crystal; symmetry; case; theory; remark; ¹⁹⁵Pt dipolar hyperfine constant A_dip (A_∥ = A_iso + 2A_dip) [MHz]
3C-SiC; F-43m, No. 216; Pt_Si center, 3C polytype, charge +1, spin 1/2, about C1 symmetry, nucleus: Pt with 4 C at 2.01 to 2.03 Å, part of the defect and with the most spin; PBEsol on HSE06 geometries; "transition-metal guests' couplings missed their lab check; the orbital term is left out, and may be large"; 230
Ge-I; -; Pt_Ge center, at the measured lattice, charge -1, spin 1/2, about Cs symmetry, nucleus: Pt with 4 Ge at 2.37 to 2.39 Å, part of the defect and with the most spin; DD-PBE0 on HSE06 geometries; "transition-metal guests' couplings missed their lab check; sensitive to the k-mesh; rough, as it's sensitive to the k-mesh; the orbital term is left out, and may be large"; 181
HfZrO4; Pc; Pt on Hf's site, polar orthorhombic phase, Hf and Zr in alternate (001) planes, charge +1, spin 1/2, about C1 symmetry, nucleus: Pt with 6 O at 1.92 to 2.06 Å, part of the defect, 1.92 Å from the atom with the most spin; r²SCAN on HSE06 geometries; "transition-metal guests' couplings missed their lab check; the orbital term is left out, and may be large; in a test radical the isotropic part was over 25% off the all-electron value"; -135